hexagonal V$_2$GaC (P6$_3$/mmc, no. 194), biaxial ε$_∥$ = -1%, (0001) plane by DFT-HSE06 -> computed energy gap 0.00 eV
PbGeAs2O8 (C2/m) by DFT-HSE06 -> computed energy gap 4.89 eV
monoclinic SbSe$_2$ (C2/m, no. 12) by evGW0@PBEsol -> computed energy gap 1.10 eV
orthorhombic GeSi$_2$O$_6$ (C222, no. 21), biaxial ε$_∥$ = +1.6%, (001) plane by DFT-PBEsol -> computed energy gap 4.34 eV
trigonal SrMnWO$_6$ (P312, no. 149) by ωB97X -> computed energy gap 8.84 eV
tetragonal Ta$_2$In (I4/mmm, no. 139) by DFT-r2SCAN -> computed energy gap 0.00 eV
tetragonal Cd$_2$Be$_3$S$_5$ (I-4m2, no. 119) by HSE12s -> computed energy gap 3.57 eV
tetragonal manganese aluminum (P4/mmm, no. 123), uniaxially strained by -1.5% along [001] by PBEsol+DMFT -> computed energy gap 0.00 eV
6H-BaRuO3 (P63/mmc) by DFT-HSE06 -> computed energy gap 0.00 eV
cubic neptunium antimonide (Fm-3m, no. 225) by HSE12s -> computed energy gap 0.00 eV
CdSnAs2 (Ama2), -0.75% biaxial strain in the (001) plane by DFT-HSE06 (remark: doubtful) -> computed energy gap 0.25 eV; vs observed: unstrained CdSnAs2 (chalcopyrite, I-42d): band gap = 0.26 eV (0 K)
monoclinic BaSrO$_4$ (C2/m, no. 12) by DFT-HSE06 -> computed energy gap 4.72 eV
triclinic C$_4$N$_5$S$_3$ (P-1, no. 2), pressurized to 4.5 GPa by HSE12s -> computed energy gap 0.00 eV
triclinic Ba$_4$TeSI$_2$ (P-1, no. 2) by DFT-PBEsol -> computed energy gap 0.00 eV
triclinic C$_6$H$_4$F$_8$N$_2$O$_6$ (P-1, no. 2), pressurized to 0.5 GPa by r²SCAN+D3(BJ) -> computed energy gap 4.81 eV
orthorhombic Hf$_3$Ta$_4$TiSi$_4$ (Amm2, no. 38), biaxial ε$_∥$ = +2%, (001) plane by DFT-HSE06 -> computed energy gap 0.00 eV
Ti3SbO2 (P-3m1), at 3 GPa by HISS -> computed energy gap 0.00 eV
Ca2SnO4 (Pbam) by HSEsol -> computed energy gap 4.41 eV; vs observed: band gap = 5.05 eV
V2Pt3 (Immm), at 6 GPa by DFT-r2SCAN -> computed energy gap 0.00 eV
HfV2Te4 (Cm) by DFT-PBEsol -> computed energy gap 0.00 eV
orthorhombic SbNO (I2$_1$2$_1$2$_1$, no. 24), uniaxially strained by -3% along [001] by AM05 -> computed energy gap 1.29 eV
hexagonal WAl$_2$ (P6$_4$22, no. 181), pressurized to 6 GPa by SG4 -> computed energy gap 0.00 eV
trigonal YSc$_4$GaN$_6$ (P3m1, no. 156) by evGW0@r²SCAN -> computed energy gap 1.26 eV
YSc2Al2N5 (C2/m), +0.5% biaxial strain in the (001) plane by DFT-PBEsol -> computed energy gap 0.68 eV